Aurivillius-phase SrBi2Ta2O9 [Cmc21], Ce on Sr's site; r2SCAN with HSE06 band edges (remark: such peaks were too low in GaN; not checked against measurements); PL peak position for radiative hole capture by the +1 charge state 1.33 eV